First-principles data

Within r2SCAN+rVV10 with HSE06 band edges, Pm-3n W(100) on P63mc ZnO(10-10) (remark: this method failed a lab check: a barrier's change between two metals on one substrate) is found to have a Schottky barrier height for electrons of 0.0699 eV and a Schottky barrier height for holes of 2.45 eV. In experiments on W on ZnO, the Schottky barrier for electrons is 0.49 eV ((0001) face, UV ozone cleaned, air exposed; ideality factor 3.2, I-V).
P-3m1 SiTe2(0001) on Pmc21 AlInN2(100) [wurtzite (11-20)] was studied in r2SCAN+rVV10 with HSE06 band edges (remark: this method failed a lab check: a barrier's change between two metals on one substrate), where its Schottky barrier height for electrons equals 1.82 eV and its Schottky barrier height for holes equals 0.698 eV.
Within r2SCAN+rVV10 with HSE06 band edges, a rhombohedral Sb(011̄5)/hexagonal YCuO₂(101̄0) stack (remark: this method failed a lab check: a barrier's change between two metals on one substrate) is found to have a Schottky barrier height for electrons of 2.15 eV and a Schottky barrier height for holes of 1.78 eV.
Within r2SCAN+rVV10 with HSE06 band edges, a L12 HfIr₃(111)/hexagonal WSe₂(0001) stack (remark: this method failed a lab check: a barrier's change between two metals on one substrate) is found to have a Schottky barrier height for electrons of 0.437 eV and a Schottky barrier height for holes of 0.979 eV.
Within r2SCAN+rVV10 with HSE06 band edges, an α-Al(100)/chalcopyrite CuBS₂(110) stack (remark: this method failed a lab check: a barrier's change between two metals on one substrate) is found to have a Schottky barrier height for electrons of 1.32 eV and a Schottky barrier height for holes of 1.41 eV.
Within r2SCAN+rVV10 with HSE06 band edges, a hexagonal Ti₂AlC(0001)/cubic BN(110) stack (remark: this method failed a lab check: a barrier's change between two metals on one substrate) is found to have a Schottky barrier height for electrons of 3.21 eV and a Schottky barrier height for holes of 2.58 eV.
a TaSi₂ contact to AlP(001) was studied in r2SCAN with HSE06 band edges (remark: this method failed a lab check: a barrier's change between two contacts on one III–V crystal; this method failed a lab check: a barrier's change between two nitrides or other such compounds on Si or Ge), where its Schottky barrier height for electrons equals 0.778 eV and its Schottky barrier height for holes equals 1.48 eV.
Within r2SCAN with HSE06 band edges, a Sc contact to ZnTe(001) (remark: this method failed a lab check: a barrier's change between two contacts on one III–V crystal; this method failed a lab check: a barrier's change between two nitrides or other such compounds on Si or Ge) is found to have a Schottky barrier height for electrons of 1.06 eV and a Schottky barrier height for holes of 0.895 eV.